compound; space group; case; functional; remark; result
amorphous oxide with a metal composition of In:Ga:Zn = 2:1:2; -; "O atom (bonded to 2 Ga and 2 Zn; 3.08 Å from the defect) at an O vacancy (charge +2; the missing O was bonded to 2 In and 1 Zn; nearest metals In at 2.2 Å, In at 2.3 Å, Zn at 2.5 Å, Zn at 2.9 Å and Ga at 3.5 Å)"; LAK on r2SCAN geometries; "such values missed their lab check; a learned potential made the glass"; quadrupole coupling C_Q of ¹⁷O -3.04 MHz
InP; F-43m; In vacancy at the In-type core of a perfect 60-degree dislocation, Burgers vector 1/2⟨110⟩, line along ⟨110⟩, glide plane (111), core structure: glide set, with a 5/7 ring and a single period, one defect per 16.7 Å of line; r2SCAN; "this method missed its lab check in Si; a neighbour fills the vacancy at the core or in the bulk"; binding energy to the dislocation (positive if they attract, charge 0) 2.27 eV